DFT results

## amorphous LaAlO3 with one added W atom, 0 charge state, average over supercells
PBEsol on r²SCAN geometries results
remark: not checked against measurements; a learned potential made the glass
barrier to migrate 10 Å from its lowest site: 2.61 eV

## amorphous La2Si2O7 with one added In atom, +1 charge state, average over supercells
HSE06 on r²SCAN geometries results
remark: not checked against measurements; a learned potential made the glass; a lower path may be missing
barrier to migrate 10 Å from its lowest site: 2.54 eV

## Ag dissolved interstitially in a-SiCN:H with 39% H, 0 charge state, average over supercells
PBEsol on r²SCAN geometries results
remark: not checked against measurements; the glass is a bond-switching model
barrier to migrate 10 Å from its lowest site: 0.61 eV

## an extra K atom in amorphous TeO2, charge +1, mean over cells
PBEsol on r²SCAN geometries results
remark: not checked against measurements; a learned potential made the glass; a lower path may be missing
barrier to migrate 10 Å from its lowest site: 1.52 eV

## amorphous InGaZnO4 with one added Pd atom, +2 charge state, average over supercells
DD-PBE0 on r²SCAN geometries results
remark: not checked against measurements; a learned potential made the glass; a saddle is unconfirmed; a lower path may be missing
barrier to migrate 10 Å from its lowest site: 3.03 eV

## extra silver atom in a borosilicate glass with four B to 15 Si atoms, 0 charge state, average over supercells
r²SCAN results
remark: not checked against measurements; the glass is a bond-switching model
barrier to migrate 10 Å from its lowest site: 0.39 eV

## an extra K atom in amorphous HfO2, charge +1, mean over cells
PBEsol on r²SCAN geometries results
remark: not checked against measurements; a learned potential made the glass; a lower path may be missing; may be too low, as a lower state was found
barrier to migrate 10 Å from its lowest site: 4.12 eV

## amorphous Zr2Al2O7 with one added Ni atom, 0 charge state, average over supercells
DD-PBE0 on r²SCAN geometries results
remark: not checked against measurements; a learned potential made the glass; charge or spin leaves the guest in some cells; an electronic state is unsure
barrier to migrate 10 Å from its lowest site: 1.86 eV

## amorphous Nb2O5 with one added Ni atom, +2 charge state, average over supercells
r²SCAN results
remark: not checked against measurements; a learned potential made the glass
barrier to migrate 10 Å from its lowest site: 1.24 eV

## extra aluminum atom in a borosilicate glass with four B to 15 Si atoms, +1 charge state, average over supercells
HSE06 on r²SCAN geometries results
remark: not checked against measurements; the glass is a bond-switching model
barrier to migrate 10 Å from its lowest site: 2.35 eV

## amorphous ZrO2 with one added Ni atom, 0 charge state, average over supercells
PBEsol on r²SCAN geometries results
remark: not checked against measurements; a learned potential made the glass
barrier to migrate 10 Å from its lowest site: 1.59 eV

## amorphous Hf2Si2O5N2 with one added Mo atom, 0 charge state, average over supercells
DD-PBE0 on r²SCAN geometries results
remark: not checked against measurements; a learned potential made the glass
barrier to migrate 10 Å from its lowest site: 2.57 eV

## interstitial Sn in Si-rich a-SiN:H (13 at.% H), 0 charge state, average over supercells
PBEsol on r²SCAN geometries results
remark: not checked against measurements; the glass is a bond-switching model; a lower path may be missing
barrier to migrate 10 Å from its lowest site: 4.09 eV

## amorphous Ta3N5 with one added In atom, +3 charge state, average over supercells
r²SCAN+rVV10 on r²SCAN geometries results
remark: not checked against measurements; a learned potential made the glass; a lower path may be missing
barrier to migrate 10 Å from its lowest site: 3.98 eV

## amorphous La2Hf2O7 with one added Ru atom, +1 charge state, average over supercells
HSE06 on r²SCAN geometries results
remark: not checked against measurements; a learned potential made the glass; a lower path may be missing
barrier to migrate 10 Å from its lowest site: 2.27 eV

## amorphous In2O3 with one added Ag atom, +1 charge state, average over supercells
HSE06 on r²SCAN geometries results
remark: not checked against measurements; a learned potential made the glass; a lower path may be missing
barrier to migrate 10 Å from its lowest site: 1.75 eV

## amorphous SrTiO3 with one added Ir atom, +1 charge state, average over supercells
HSE06 on r²SCAN geometries results
remark: not checked against measurements; a learned potential made the glass
barrier to migrate 10 Å from its lowest site: 3.20 eV

## amorphous Na2Si2O5 with one added Zn atom, +2 charge state, average over supercells
r²SCAN results
remark: not checked against measurements; a learned potential made the glass; a lower path may be missing
barrier to migrate 10 Å from its lowest site: 1.77 eV

## Rh dissolved interstitially in a-SiCN:H with 21% H, 0 charge state, average over supercells
DD-PBE0 on r²SCAN geometries results
remark: not checked against measurements; the glass is a bond-switching model; the guest binds to a flaw of the glass in some cells; a saddle is unconfirmed
barrier to migrate 10 Å from its lowest site: 2.71 eV

## amorphous Y2O3 with one added K atom, +1 charge state, average over supercells
r²SCAN+rVV10 on r²SCAN geometries results
remark: not checked against measurements; a learned potential made the glass
barrier to migrate 10 Å from its lowest site: 3.10 eV

## interstitial Ge in Si-rich a-SiN:H (13 at.% H), 0 charge state, average over supercells
r²SCAN results
remark: not checked against measurements; the glass is a bond-switching model
barrier to migrate 10 Å from its lowest site: 3.45 eV

## amorphous HfAl2O5 with one added Ti atom, 0 charge state, average over supercells
r²SCAN results
remark: not checked against measurements; a learned potential made the glass; an electronic state is unsure; a lower path may be missing; charge or spin leaves the guest in some cells
barrier to migrate 10 Å from its lowest site: 3.19 eV

## amorphous TiO2 with one added Ag atom, +1 charge state, average over supercells
DD-PBE0 on r²SCAN geometries results
remark: not checked against measurements; a learned potential made the glass; a lower path may be missing
barrier to migrate 10 Å from its lowest site: 1.72 eV

## an extra Ti atom in fluorosilicate glass (SiOF) with 7% F, charge 0, mean over cells
HSE06 on r²SCAN geometries results
remark: not checked against measurements; the glass is a bond-switching model; charge or spin leaves the guest in some cells; a lower path may be missing
barrier to migrate 10 Å from its lowest site: 2.20 eV